MVS run on Zn2Hg4SSe5 (space group P3m1) finished: electron band mass = 0.10 m_0
r²SCAN run on Li2CrBr4 (space group C2/m) finished: formation enthalpy = -1.54 eV per atom
LDA run on ZrFe6Ge4Si2 (space group P6/mmm) (remark: doubtful) finished: total magnetic moment per atom = 0.00 μB/atom
r²SCAN run on CoPd3Pt3 (space group R3m), AFM, alternating (0001) planes finished: average volume per atom = 14.6 Å³/atom
RPA@PBEsol run on VRhTe (space group F-43m) (remark: doubtful: it includes the strain energy of another functional's geometry) finished: formation enthalpy = -0.21 eV per atom
r²SCAN run on HfZr2TiN4 (space group C2) finished: volumetric mass density = 8.478 g cm⁻³, nearest-neighbor distance averaged over all atoms = 2.213 Å, a-axis length = 6.368 Å, unit cell dimension b = 12.71 Å, lattice parameter c = 5.508 Å, interaxial angle β in the conventional cell = 125.3 deg
HSE06+D3 run on C7H8Cl2O4 (space group C2), at 2 GPa finished: calculated lowest direct band-gap energy E_dir = 5.268 eV
GGA-PBEsol run on Pb2HgSn3S6 (space group C2/m) finished: strong-absorption edge at α = 10 × 10⁴ cm⁻¹ = 0.884 eV, optical reflectance for 589 nm light = 50.97 %, refractive index n (λ = 589 nm) = 4.720, optical extinction coefficient at a wavelength of 589 nm = 2.406, refractive index n (λ = 193 nm) = 1.042, optical extinction coefficient at a wavelength of 193 nm = 1.656
GGA-PBEsol run on 2H-silicon carbide, wurtzite input cell finished: formation enthalpy = -0.27 eV per atom [experimental value: SiC (phase not stated): formation enthalpy = -65.3 kJ/mol (298 K, marked uncertain)]
GGA-PBEsol run on LiSeO4 (space group P-1) finished: electron band mass = 1.13 m_0
r²SCAN run on BaGa2B2O7 (space group Cmcm), -3% (001) biaxial strain finished: total energy per atom referenced to zero strain = 16.73 meV atom⁻¹, average of the two in-plane principal stresses (tension taken as positive) = -7.175 GPa
r²SCAN run on AsTlF6 (space group R-3) finished: formation enthalpy = -2.00 eV per atom
GGA-PBEsol run on Cd3Hg2SSe4 (space group R3m), -1% uniaxial strain along [0001] finished: average volume per atom = 27.7 Å³/atom
r2SCAN+SOC run on BaSrHfS4 (space group Cmmm), +1% biaxial strain in the (001) plane, other dimensions held finished: total energy per atom referenced to zero strain = 2.370 meV atom⁻¹, average of the two in-plane principal stresses (tension taken as positive) = 1.386 GPa
LDA run on Hf3Al (space group Pm-3n) finished: formation enthalpy = -0.17 eV per atom
GGA-PBEsol run on Cr3Sn (space group Pm-3n) finished: average volume per atom = 13.3 Å³/atom
LDA run on AuGaSeTe (space group P-6m2) finished: formation enthalpy = -0.05 eV per atom
BEEF-vdW run on Mn5Co6Al (space group Cmmm) finished: DOS near E_F (about ±0.4 eV) = 0.713 states/eV per atom, spin polarisation near the Fermi level = 74.88 %, maximum local spin moment = 2.773 μB
PET-OMAD-S (machine-learned potential) run on InCu2Sb (space group P4/mmm) finished: formation enthalpy = 0.22 eV per atom
GGA-PBEsol run on Ni4Pt3 (space group Imm2) finished: formation enthalpy = -0.03 eV per atom
r²SCAN run on PbCdZn2Se4 (space group P3m1) finished: directional harmonic mean hole mass ⟨1/m_h*⟩⁻¹ = 0.679 m_0
WC run on TaFeAs (space group P-62m) (remark: doubtful: it includes the strain energy of another functional's geometry) finished: formation enthalpy = -0.38 eV per atom
WC run on Ag2ZnGa2S5 (space group Cm) finished: electron band mass = 0.15 m_0
WC run on NbS2 (niobium disulphide), freestanding sheet, uniaxial ΔL/L_0 = +1% along the in-plane direction orthogonal to a shortest lattice vector finished: work function = 5.28 eV